Calculated properties

Al4Cu2NiMn [R-3m] was studied in DFT-r2SCAN, where its E_form equals -0.27 eV per atom. Al2Mn6MoTi3 [P3m1] was studied in DFT-r2SCAN, where its shear modulus of elasticity equals 83 GPa and its E equals 192 GPa. Co4Ni3Pd [Amm2] was studied in DFT-r2SCAN, where its net magnetization equals 1.30 Bohr magnetons per atom. Within DFT-r2SCAN, Ga3NiO3 [Pm] is found to have a net magnetization of 0.00 Bohr magnetons per atom. Within DFT-r2SCAN, Mo3Ge2 [Cmme] is found to have a mean atomic volume of 15.1 Å3/atom. Within DFT-r2SCAN, the (101) face of tetragonal scheelite VBiO4 [I41/a] is found to have a specific surface energy of 0.42 J/m². Within DFT-r2SCAN, HfAg2SiO5 [P212121] is found to have a ρ_calc of 7.01 g/cm³, a signed distance to the hull of all other phases (positive above) of 98 meV per atom and a cohesive energy (E_coh) of 5.69 eV per atom. Within DFT-HSE06, ordered Cd0.5Zn0.5Te [P-4m2] is found to have a calculated VBM–CBM gap of 1.75 eV. W4Ge3 [C2/m] was studied in DFT-r2SCAN, where its mean atomic volume equals 19.0 Å3/atom. The (021) face of alpha-PbO2-type GeO2 was studied in DFT-r2SCAN, where its specific surface energy equals 1.29 J/m². The (001) face of Mn2Cr3 [P-421m] was studied in r2SCAN+rVV10, where its specific surface energy equals 2.13 J/m². The (110) face of RuGdO4 [Pca21] was studied in DFT-r2SCAN, where its specific surface energy equals 1.02 J/m². Within r2SCANh, Cr2V2O10BP [C2] is found to have a calculated VBM–CBM gap of 2.39 eV. AlB2-type TiB2 [P6/mmm] was studied in DFT-r2SCAN, where its calculated VBM–CBM gap equals 0.00 eV. Experiment gives it a band gap of 0 eV (a metal, no gap). Ni20Co3B6 [Fm-3m] was studied in DFT-r2SCAN, where its largest atomic magnetic moment equals 2.23 Bohr magnetons, its magnetisation μ0M equals 0.00 T, its modulus of the electron spin polarization P(EF) equals 0.00 % and its energy advantage of parallel spin alignment over the best alternative arrangement equals -58 meV per magnetic atom. Within DFT-r2SCAN, IrFeV2 [Fm-3m] is found to have a calculated VBM–CBM gap of 0.00 eV. MgPdInSb3 [R3m] was studied in r2SCAN+rVV10, where its E_form equals -0.24 eV per atom. Al4Fe3Ge [P4/nmm] was studied in DFT-r2SCAN, where its largest atomic magnetic moment equals 1.17 Bohr magnetons, its magnetisation μ0M equals 0.00 T, its modulus of the electron spin polarization P(EF) equals 0.00 % and its energy advantage of parallel spin alignment over the best alternative arrangement equals -34 meV per magnetic atom. Within r2SCAN+rVV10, MgGeAs2 [P41212] is found to have a mean atomic volume of 25.6 Å3/atom. The (101) face of GeTcO4 [P21/c] was studied in DFT-r2SCAN, where its specific surface energy equals 1.48 J/m². Within DFT-r2SCAN, Fe2V3C2 [I4/mmm] is found to have an E_form of -0.32 eV per atom. CuB2O4 [P42/mnm] was studied in r2SCAN+U, where its E_form equals -2.03 eV per atom. Within DFT-r2SCAN, InCuMn2 [F-43m] is found to have a calculated VBM–CBM gap of 0.00 eV. Within r2SCAN+rVV10, TiP3N6 [P21] is found to have a largest atomic magnetic moment of 0.69 Bohr magnetons, a magnetisation μ0M of 0.00 T and an energy advantage of parallel spin alignment over the best alternative arrangement of -3 meV per magnetic atom.